First-principles data

HfAu<sub>2</sub>Cu intermetallic (No. 123) | PBEsol (remark: without LO-TO splitting) | highest optical phonon frequency at Γ: 171 cm⁻¹
Ag<sub>2</sub>AlBSe<sub>4</sub> (No. 82) | PET-OMAD-S (machine-learned potential) (remark: without LO-TO splitting) | highest optical phonon frequency at Γ: 536 cm⁻¹
Hg<sub>2</sub>SeTe (No. 122) | Stillinger-Weber (force field) (remark: without LO-TO splitting) | highest optical phonon frequency at Γ: 207 cm⁻¹
MgPbF6 (R-3) | HSE06 (remark: without LO-TO splitting) | highest optical phonon frequency at Γ: 596 cm⁻¹
NaCa<sub>2</sub>TaO<sub>5</sub> (sodium calcium tantalum oxide) (No. 71) | vdW-DF3-opt2 (remark: without LO-TO splitting) | highest optical phonon frequency at Γ: 741 cm⁻¹
SrTe (P63/mmc) | r2SCAN (remark: without LO-TO splitting) | highest optical phonon frequency at Γ: 165 cm⁻¹
STe<sub>2</sub>Zn<sub>3</sub> (No. 156) | PBEsol (remark: without LO-TO splitting) | highest optical phonon frequency at Γ: 301 cm⁻¹
C<sub>3</sub>Pb<sub>2</sub>Si<sub>3</sub> (No. 6) | PET-OMat-S (machine-learned potential) (remark: without LO-TO splitting) | highest optical phonon frequency at Γ: 888 cm⁻¹
Al<sub>3</sub>As<sub>2</sub>InN<sub>2</sub> (No. 156), P = 10 GPa | PET-MAD-S 1.6 (machine-learned potential) (remark: without LO-TO splitting) | highest optical phonon frequency at Γ: 763 cm⁻¹
L12 Ir<sub>3</sub>Nb, under uniaxial strain of +1% in the [110] direction | r2SCAN (remark: without LO-TO splitting) | highest optical phonon frequency at Γ: 171 cm⁻¹
TaIrCo intermetallic (No. 194) | PBEsol (remark: without LO-TO splitting) | highest optical phonon frequency at Γ: 246 cm⁻¹
Ti2TaCu6 (P6/mmm) | PET-MAD-S 1.6 (machine-learned potential) (remark: without LO-TO splitting) | highest optical phonon frequency at Γ: 275 cm⁻¹